We ran DFT-r2SCAN on tetragonal SnRh₄La₂Sb₃ (P4mm) and found that its volumetric mass density is 8.90 g/cm³, its formation energy ΔEcp relative to the most competing phases is 30 meV/atom, its cohesion energy is 4.95 eV per atom and its N(EF) is 0.57 per eV per atom.

When rhombohedral ZrScC₂ (R3̄m) is calculated with DFT-r2SCAN, the volumetric mass density is 5.13 g/cm³, the formation energy ΔEcp relative to the most competing phases is 138 meV/atom, the cohesion energy is 6.90 eV per atom and the N(EF) is 0.48 per eV per atom.

When BiCuS (Pnma) is calculated with DFT-r2SCAN, the volumetric mass density is 7.06 g/cm³, the formation energy ΔEcp relative to the most competing phases is 75 meV/atom, the cohesion energy is 3.21 eV per atom and the N(EF) is 0.03 per eV per atom.

When monoclinic OsLa₁₆O₁₆Se₃S₈ (Cm) is calculated with DFT-r2SCAN, the volumetric mass density is 5.80 g/cm³, the formation energy ΔEcp relative to the most competing phases is 134 meV/atom and the cohesion energy is 6.40 eV per atom.

When monoclinic GaCsSe₃ (P2₁/c) is calculated with DFT-PBEsol, the volumetric mass density is 4.62 g/cm³ and the formation energy ΔEcp relative to the most competing phases is 15 meV/atom.

We ran r²SCAN+rVV10 on SrScPt (P4/nmm) and found that its volumetric mass density is 6.81 g/cm³, its formation energy ΔEcp relative to the most competing phases is 17 meV/atom, its cohesion energy is 4.95 eV per atom and its N(EF) is 1.04 per eV per atom.

When CaPdGa2 (Cmcm) is calculated with r²SCAN+rVV10, the volumetric mass density is 6.37 g/cm³, the formation energy ΔEcp relative to the most competing phases is 5 meV/atom, the cohesion energy is 3.89 eV per atom and the N(EF) is 0.42 per eV per atom.

We ran DFT-r2SCAN on orthorhombic AlScZnO₄ (Cmcm) and found that its volumetric mass density is 4.30 g/cm³, its formation energy ΔEcp relative to the most competing phases is 100 meV/atom and its cohesion energy is 5.88 eV per atom.